Calculated properties

the Au(111)–ZrSiO4(100) (zircon type) interface was studied in r2SCAN+rVV10 (remark: this method failed a lab check: a work of adhesion's change between two substrates), where its interfacial work of separation equals 0.610 J m-2, its W_adh (upper limit 2 × metal surface energy) equals 0.612 J m-2 and its wetting angle equals 120 deg. Within r2SCAN+rVV10, Pnma ZrPtGe(100) on I41/amd YSi2(101), fit 3 is found to have an interfacial work of separation of 3.43 J m-2, a shortest interfacial contact distance of 2.43 Å and a Φ(ZrPtGe) − Φ(YSi2) of -1.09 eV. Within r2SCAN+rVV10, MgSb2O6(001) grown on RuSi(100), coincidence cell 2 is found to have an interfacial work of separation of 3.45 J m-2, a shortest interfacial contact distance of 1.72 Å and an interface dipole (ID) of 0.171 eV. the Sb(0001)–TiN(001) (rock salt type) interface was studied in r2SCAN+rVV10, where its interfacial work of separation equals 0.790 J m-2, its W_adh (upper limit 2 × metal surface energy) equals 0.601 J m-2, its wetting angle equals 0 deg and its equilibrium interfacial distance d0 equals 2.90 Å. LaLuO3(001) grown on Cu2O(110) was studied in r2SCAN+rVV10, where its interfacial work of separation equals 1.54 J m-2, its shortest interfacial contact distance equals 1.80 Å and its interface dipole (ID) equals -1.37 eV. V(100) grown on Sr2TiO4(001) was studied in r2SCAN+rVV10 (remark: this method failed a lab check: work of separation), where its interfacial work of separation equals 1.61 J m-2. Within r2SCAN+rVV10, Fm-3m Cu(110) on Fm-3m SrF2(111) (remark: this method failed a lab check: work of separation) is found to have an interfacial work of separation of 0.661 J m-2. Cu3Sn(100) grown on ZrSi(001) was studied in r2SCAN+rVV10, where its interfacial work of separation equals 2.59 J m-2, its shortest interfacial contact distance equals 2.32 Å and its Φ(Cu3Sn) − Φ(ZrSi) equals 1.07 eV. LaTe(100) grown on cubic CdS(110) was studied in r2SCAN+rVV10 (remark: this method failed a lab check: work of separation), where its interfacial work of separation equals 1.02 J m-2. Within r2SCAN+rVV10, F-43m SiC(111)A on Fm-3m Be2C(111), fit 2 is found to have an interfacial work of separation of 4.16 J m-2, a shortest interfacial contact distance of 1.80 Å and an interface dipole (ID) of 0.900 eV. KLuS2(0001) grown on Ta3N5(001) was studied in r2SCAN+rVV10, where its interfacial work of separation equals 0.726 J m-2, its shortest interfacial contact distance equals 2.62 Å and its interface dipole (ID) equals -3.23 eV. Within r2SCAN+rVV10, CuAl(10-1) grown on La2BiO2(103) is found to have an interfacial work of separation of 1.72 J m-2, a shortest interfacial contact distance of 1.81 Å and a Φ(CuAl) − Φ(La2BiO2) of 0.521 eV. FeCo(110) grown on FeNi(100) was studied in r2SCAN+rVV10, where its interfacial work of separation equals 4.49 J m-2, its shortest interfacial contact distance equals 2.24 Å and its Φ(FeCo) − Φ(FeNi) equals 0.499 eV. Within r2SCAN+rVV10, Cu3Al(001) grown on IrF3(0001) (remark: this method failed a lab check: work of separation) is found to have an interfacial work of separation of 2.89 J m-2. Within r2SCAN+rVV10, Im-3m Li(100) on I4/mmm TiAl3(001) is found to have an interfacial work of separation of 2.01 J m-2, a shortest interfacial contact distance of 2.70 Å and a Φ(Li) − Φ(TiAl3) of -1.15 eV. Within r2SCAN+rVV10, HoHg(110) grown on TiSi(110) is found to have an interfacial work of separation of 2.40 J m-2, a shortest interfacial contact distance of 2.60 Å and a Φ(HoHg) − Φ(TiSi) of -0.412 eV.